Formula; Symmetry; Case; Theory; Remark; Density of electronic states g(E) within roughly 0.4 eV on either side of the Fermi level [states/eV per atom]
ordered Ge0.5SiSn0.5C; P3m1; Sn_Ge⁰, 24-atom cell; DFT-LDA; -; 0.179
TiAl2; Cmmm; -; DFT-LDA; -; 0.479
In2Ga4P3Sb3; Pmm2; neutral Ga-on-Sb antisite (site 2 of 2), 24-atom cell; DFT (PBE); -; 0.173
ordered In0.4Ga0.6Sb; Cm; Ga_i⁰, 30-atom cell; WC; -; 0.192
A15 Cr3Si; -; Ga_Si, 12.5% Ga; DFT (PBE); -; 0.703
ZrCo2; Fd-3m; Hf_Zr, 12.5% Hf; DFT (PBE); -; 1.238
LaPdCu4; R3m; In_Pd, 1 in 4; DFT (PBE); -; 0.426
LuNbSe4; P-6m2; Ta_Nb, under -1% of biaxial strain in the (0001) plane, 1 in 4; DFT (PBE); doubtful; 0.740